Computed values

CaAuGa6 [#123] by DFT (PBEsol) → density of electronic states g(E) within roughly 0.2 eV on either side of the Fermi level 0.265 states/eV per atom
Ti4Ru3Cu [#47] by MS0 → density of electronic states g(E) within roughly 0.2 eV on either side of the Fermi level 0.583 states/eV per atom
Cu2SnTe3 [#44], 6 GPa by MN15-L → density of electronic states g(E) within roughly 0.2 eV on either side of the Fermi level 0.042 states/eV per atom
PdZn3 [I4/mmm] by r2SCAN+SOC → density of electronic states g(E) within roughly 0.2 eV on either side of the Fermi level 0.202 states/eV per atom, average Fermi velocity 10.69 10⁵ m/s
Sc2ZrGaN [P4/mmm] by r2SCAN meta-GGA → density of electronic states g(E) within roughly 0.2 eV on either side of the Fermi level 0.465 states/eV per atom, intraband plasma frequency ωp (isotropic average) 3.776 eV, in-plane Drude plasma frequency 3.576 eV, c-axis Drude plasma frequency 4.146 eV, ⟨ρλ⟩ (orientational average) 15.76 10⁻¹⁶ Ω m², product of resistivity and electron mean free path in the ab plane 16.91 10⁻¹⁶ Ω m²
Ti2Ni [#140], cell parameters taken from Hf2Ni by HSE06 hybrid DFT → density of electronic states g(E) within roughly 0.2 eV on either side of the Fermi level 0.559 states/eV per atom
Y2FeZnC [#123], [110] axis strained uniaxially by +2.4% by HSE06 hybrid DFT → density of electronic states g(E) within roughly 0.2 eV on either side of the Fermi level 0.328 states/eV per atom, strain energy 3.648 meV/atom, uniaxial stress (tension positive) 2.801 GPa
Zr2TiSSe5 [Cm], at 2 GPa by DFT-LDA → density of electronic states g(E) within roughly 0.2 eV on either side of the Fermi level 0.204 states/eV per atom
A15 V3Ir, shear strain of +0.75% between the [001] and [110] directions by MS0 → density of electronic states g(E) within roughly 0.2 eV on either side of the Fermi level 0.440 states/eV per atom, strain energy 0.214 meV/atom, shearing stress 0.711 GPa
ZrPt3B [#221] by DFT-LDA → density of electronic states g(E) within roughly 0.2 eV on either side of the Fermi level 0.878 states/eV per atom
zinc-blende CuO, [110] axis strained uniaxially by +1.2% by HSE06 hybrid DFT → density of electronic states g(E) within roughly 0.2 eV on either side of the Fermi level 0.824 states/eV per atom, average Fermi velocity 3.950 10⁵ m/s, strain energy 0.212 meV/atom, uniaxial stress (tension positive) 0.229 GPa
BaPtAl3 [#107], cell parameters taken from BaPtSi3 by WC → density of electronic states g(E) within roughly 0.2 eV on either side of the Fermi level 0.605 states/eV per atom
Mg2Zr2Zn [#139] by DFT-LDA → density of electronic states g(E) within roughly 0.2 eV on either side of the Fermi level 0.666 states/eV per atom
TiNbMoAl5 [P4/mmm] by HSEsol → density of electronic states g(E) within roughly 0.2 eV on either side of the Fermi level 0.365 states/eV per atom
BaAg2GaGe [#107] by r2SCAN+SOC → density of electronic states g(E) within roughly 0.2 eV on either side of the Fermi level 0.380 states/eV per atom
CuIr3 [#65], [100] axis strained uniaxially by -2.4% by optB88-vdW → density of electronic states g(E) within roughly 0.2 eV on either side of the Fermi level 1.497 states/eV per atom, average Fermi velocity 3.358 10⁵ m/s, strain energy 8.300 meV/atom, uniaxial stress (tension positive) -8.426 GPa